[rev-vdW-DF2] F absorbed interstitially just beneath the Ti5Si3(0001) surface with Si/Ti termination, weakest-bound F at 10.4 atoms/nm² (5/cell), most stable subsurface site at depth ≤ 2.15 Å, others still adsorbed: height h of F above the top atoms of the bare surface = -1.57 Å, distance between F and the closest Ti atom = 2.14 Å, r(F–F) to the nearest neighbouring F atom = 2.55 Å, nearest-neighbor F–F distance between this atom and the rest of the layer = 2.55 Å, q_Bader(F) = -0.85 e
[rev-vdW-DF2] transition state for diffusion of F into the Al-terminated θ-CuAl2(001) surface, 9.6 atoms of F per nm² adsorbed (7 per cell), weakest-bound atom between its most favourable site at most 2.15 Å below the surface and its most favourable site 2.15–5 Å below, the others remaining on the surface (remark: the layer reconstructs the surface, and other reconstructions may be lower; a whole plane shifted sideways, so it may depend on the slab's size; the saddle leads to a state with a displaced host atom): height h of F above the top atoms of the bare surface = -0.80 Å, nearest-neighbor F–F distance between this atom and the rest of the layer = 3.00 Å